MS0 predicts that tetragonal InSe (indium(II) selenide) in I4/mmm, tetragonal has a volume per atom of 25.0 Å3/atom.
DFT-r2SCAN gives Cs2O8IBr in I-4m2 a volume per atom of 21.1 Å3/atom.
DFT-r2SCAN predicts that an ultrathin sheet of TaHfS2Se2 has an a of 3.558 Å, a b-axis lattice constant of 6.187 Å, an average nearest-neighbour interatomic distance of 2.529 Å, a thickness between the outermost atoms of 3.273 Å, a shortest Hf–X distance (X in the first shell) of 2.531 Å and a longest center-to-vertex distance in the Hf coordination polyhedron of 2.658 Å.
MACE-MPA-0 (machine-learned potential) predicts that tetragonal Cr2B (dichromium boride) in I4/mcm, tetragonal (+2% biaxial strain in the (001) plane) has a strain energy of 13.80 meV/atom and a mean in-plane normal stress in the tension-positive convention of 11.48 GPa.
MACE-MPA-0 (machine-learned potential) predicts that tetragonal ordered InAlSb0.5P2.5 in I-4m2, tetragonal (remark: without LO-TO splitting) has a highest Γ-point phonon frequency of 400 1/cm.
DFT-HSE06 gives tetragonal Zn2BeMg2Te5 in I-4m2, tetragonal (-2.4% uniaxial strain along [110], other dimensions held) an average nearest-neighbour interatomic distance of 2.626 Å, a shortest Be–X distance (X in the first shell) of 2.499 Å and a longest center-to-vertex distance in the Be coordination polyhedron of 2.499 Å.
rSCAN predicts that tetragonal ordered Hf0.5Ti0.5GeO4 in I-4, tetragonal (-0.8% biaxial strain in the (001) plane) has a volume per atom of 9.8 Å3/atom.
DFT-r2SCAN gives trigonal Pd2LaBaP2 in P-3m1, trigonal (-3.6% biaxial strain in the (0001) plane) a volume per atom of 21.7 Å3/atom.